Calculated properties

r2SCAN+rVV10 predicts that trigonal lithium zirconium chloride [P-31c] has a hole effective mass m_h* in the (001) plane of 4.7 m0 and a c-axis hole effective mass of 0.76 m0. r2SCAN+U gives tetragonal Sr3FeSbO7 [I4mm] a conduction-band effective mass of 0.65 m0. r2SCAN gives orthorhombic Ru5GaAl6 [Immm] a reflectance at 450 nm of 44 %, a reflectance at 550 nm of 51 %, a reflectance at 633 nm of 54 % and a reflectance at 650 nm of 53 %. r2SCAN predicts that tetragonal LaAuIn6 [P4/mmm] has a C11 of 67.6 GPa, a C12 of 62.1 GPa, a C13 of 49.6 GPa, a C33 of 94.2 GPa, a C44 of 22.8 GPa and a C66 of 19.5 GPa.